DFT results

Task: estimate the r2SCAN result for Y3CuO (#63) (remark: the magnetic order is undecided).
Answer: largest atomic moment 0.07 μB, magnetisation 0.06 T and size of the spin polarisation at Fermi level 30 %

Task: estimate the r²SCAN+rVV10 result for KPt2 (#191) (remark: the magnetic order is undecided).
Answer: largest atomic moment 0.44 μB, magnetisation 0.00 T, size of the spin polarisation at Fermi level 0.00 % and lead of parallel spins over the best other order 0.0 meV per magnetic atom

Q: What does r2SCAN give for Ag2Ta2O7 (#227) (remark: the magnetic order is undecided)?
A: The largest atomic moment is 0.74 μB, the magnetisation is 0.16 T, the size of the spin polarisation at Fermi level is 54 % and the lead of parallel spins over the best other order is 0.0 meV per magnetic atom.

Task: estimate the r²SCAN+U result for Ni17Ga6O26 (#1).
Answer: largest atomic moment 1.69 μB, magnetisation 0.15 T and lead of parallel spins over the best other order -62 meV per magnetic atom

Task: estimate the r²SCAN+U result for Ti2V2O7 (C2/m).
Answer: largest atomic moment 1.53 μB, magnetisation 0.00 T and lead of parallel spins over the best other order -3 meV per magnetic atom

Task: estimate the r2SCAN result for Gd13Bi3O24 (#6) (remark: the magnetic order is undecided).
Answer: largest atomic moment 6.86 μB, magnetisation 0.14 T and lead of parallel spins over the best other order -3.9 meV per magnetic atom

Task: estimate the r²SCAN+rVV10 result for Ag8MnIn7Te12Se3I (#1).
Answer: largest atomic moment 4.29 μB, magnetisation 0.00 T and lead of parallel spins over the best other order -2 meV per magnetic atom

Task: estimate the r2SCAN result for CsHf3N4 (P-6m2) (remark: the magnetic order is undecided).
Answer: largest atomic moment 0.23 μB, magnetisation 0.08 T and size of the spin polarisation at Fermi level 50 %

Q: What does r2SCAN give for Na5Y4Si4O17 (#82) (remark: the magnetic order is undecided)?
A: The largest atomic moment is 0.81 μB, the magnetisation is 0.03 T and the lead of parallel spins over the best other order is -1 meV per magnetic atom.

Task: estimate the r²SCAN+rVV10 result for V4ZnSb2 (#140).
Answer: largest atomic moment 1.93 μB, magnetisation 0.00 T, size of the spin polarisation at Fermi level 0.00 % and lead of parallel spins over the best other order -169 meV per magnetic atom

Task: estimate the r2SCAN result for BeAlVO4 (#62).
Answer: largest atomic moment 1.42 μB and magnetisation 0.00 T

Q: What does HSE06 give for Gd2Ge2O7 (Fd-3m)?
A: The largest atomic moment is 6.82 μB, the magnetisation is 0.00 T and the lead of parallel spins over the best other order is -2 meV per magnetic atom.